DFT results

formula & symmetry & system & experiment & theory & result \\
\hline
TiMoP2 & P-3m1 & - & - & DFT-r2SCAN & DOS(EF) 0.45 per eV per atom \\
Bi2Cu2ZrO4S2 & I4/mmm, tetragonal & - & - & DFT-r2SCAN & shortest Zr–O bond length 2.25 Å; shortest Bi–O bond length 2.29 Å; shortest Cu–S bond length 2.39 Å \\
TlGaSiF6 & P3m1, trigonal & - & - & DFT-HSE06 & calculated min. direct gap 5.78 eV; bandgap calculated with spin–orbit coupling (SOC) 5.38 eV; calculated min. direct gap (incl. SOC) 5.42 eV \\
K2Ac2Zr3O10 & I4/mmm, tetragonal & - & - & DFT-r2SCAN & r2SCAN gap without SOC 3.92 eV \\
Sr2Ga3Al4Ge & P-4m2 & - & - & DFT-r2SCAN & worst-axis ρ0λ 112 ×10⁻¹⁶ Ω m² \\
MnPtSbO6 & C2/c, monoclinic & - & - & r2SCAN+U & total magnetic moment per atom 0.44 μB/atom \\
warwickite MgScO(BO3) & - & - & - & DFT-r2SCAN & electric field gradient (EFG) Vzz at magnesium nuclei -1.18 ×10²¹ V/m²; EFG asymmetry parameter η at the Mg site 0.89; magnitude of the Mg quadrupole coupling constant 5.68 MHz; highest NQR transition frequency for Mg 1.53 MHz; electric field gradient (EFG) Vzz at scandium nuclei 4.44 ×10²¹ V/m²; EFG asymmetry parameter η at the Sc site 0.37 \\
SrRu2Ge3 & Cmcm, orthorhombic & - & - & DFT-r2SCAN & number of electrons in occupied 4d states per Ru atom 7.6; EF-referenced center of mass of the occupied Ru 4d partial DOS -2.59 eV; number of electrons in occupied 4s states per Ge atom 1.4; EF-referenced center of mass of the occupied Ge 4s partial DOS -9.48 eV; number of electrons in occupied 4p states per Ge atom 2.8; EF-referenced center of mass of the occupied Ge 4p partial DOS -3.77 eV \\
Ca2Mg3Pd & R-3m, rhombohedral & - & - & DFT-r2SCAN & imaginary part of the interband dielectric function at 0.5 eV 74; imaginary part of the interband dielectric function at 0.75 eV 52; imaginary part of the interband dielectric function at 1 eV 22; imaginary part of the interband dielectric function at 1.25 eV 18; imaginary part of the interband dielectric function at 1.5 eV 12; imaginary part of the interband dielectric function at 2 eV 5.8 \\
LiTl2MnBr5 & Cmc21, orthorhombic & - & - & DFT-HSE06 & maximum absolute local magnetic moment on Mn (atomic-sphere integration) 4.55 μ_B \\
Sr2Pt2Ge & Fdd2, orthorhombic & - & - & DFT-r2SCAN & imaginary part of the interband dielectric function at 0.5 eV 50; imaginary part of the interband dielectric function at 0.75 eV 31; imaginary part of the interband dielectric function at 1 eV 34; imaginary part of the interband dielectric function at 1.25 eV 28; imaginary part of the interband dielectric function at 1.5 eV 20; imaginary part of the interband dielectric function at 2 eV 13 \\
Na2Ba(SeO3)2 & P-1, triclinic & - & - & DFT-r2SCAN & energy above the ground-state hull 65 meV/atom; atomisation energy per atom 4.12 eV/atom; ρ_calc 3.90 g/cm^3 \\
Sc3TaMn8 & P1, triclinic & - & - & DFT-r2SCAN & volume 15.9 Å³/atom \\
Ca2CuF6 & P42/mnm, tetragonal & - & - & r2SCAN+U & mean atoms-in-molecules (AIM) basin volume for Ca 11.8 Å^3; mean atoms-in-molecules (AIM) basin volume for Cu 9.1 Å^3; mean atoms-in-molecules (AIM) basin volume for F 15.7 Å^3 \\
CuV2Se2S2 & F-43m, cubic & - & - & r2SCAN + SOC & spin contribution to the magnetization 0.28 T \\
Cs2Rb2OCl2 & I4/mmm, tetragonal & - & - & r2SCAN+rVV10 & electron DOS effective mass 0.46 m_e; conduction-band effective DOS at 300 K 7.7e+18 cm⁻³; spacing of the two lowest CBs 0.83 eV; mh 1.4 m_e; density of states effective mass of holes 5.6 m_e; effective density of states in the valence band at 300 K 3.3e+20 cm⁻³ \\
Fe3Co2 & P4/mmm, tetragonal & - & - & DFT-r2SCAN & shortest Fe–Co bond length 2.45 Å; shortest Fe–Fe bond length 2.48 Å \\
atacamite tribasic copper chloride & - & - & refractive index 1.86 (atacamite, at 589 nm), size of the birefringence 0.05 (atacamite, at 589 nm) & r2SCAN shifted to the HSE06 gap & n∞ 1.82; ε_inf 3.31; refractive index at a wavelength of 589 nm 1.86; static electronic birefringence 0.083; birefringence at a wavelength of 589 nm 0.100; Abbe value 25 \\
Ni3Ir2B2 & C2/m & - & - & DFT-r2SCAN & shortest Ni–B bond length 2.00 Å; shortest Ir–B bond length 2.16 Å \\
Li3PuTi2Se6 & C2/m, monoclinic & - & - & DFT-r2SCAN & orbital-resolved DOS at EF for Pu 6d (eV⁻¹ per Pu atom) 0.075; orbital-resolved DOS at EF for Pu 5f (eV⁻¹ per Pu atom) 0.31; orbital-resolved DOS at EF for Ti 3d (eV⁻¹ per Ti atom) 0.66; orbital-resolved DOS at EF for Se 4p (eV⁻¹ per Se atom) 0.040 \\
Cu10MgO2(PO4)6 & P-1, triclinic & - & - & DFT-HSE06 & calculated min. direct gap 3.70 eV \\
ErPdSi & Pmmn, orthorhombic & - & - & DFT-r2SCAN & wavelength of the reflectance dip 480 nm; dip reflectance 44 % \\
Cs2USb2S6 & C2/m, monoclinic & Sb-121 Moessbauer spectrometry & - & r2SCAN+rVV10 & chemical isomer shift of antimony with respect to InSb -2.83 mm/s; Sb Mössbauer quadrupole coupling constant e²qQ 13.47 mm/s; electric field gradient (EFG) Vzz at antimony nuclei -30.7 ×10²¹ V/m²; EFG asymmetry parameter η at the Sb site 0.50 \\
Ba2Cu5Si4 & C2/m, monoclinic & - & - & DFT-r2SCAN & number of electrons in occupied 5p states per Ba atom 6.0; EF-referenced center of mass of the occupied Ba 5p partial DOS -13.84 eV; number of electrons in occupied 3d states per Cu atom 9.7; EF-referenced center of mass of the occupied Cu 3d partial DOS -3.57 eV; number of electrons in occupied 3p states per Si atom 3.5; EF-referenced center of mass of the occupied Si 3p partial DOS -3.26 eV \\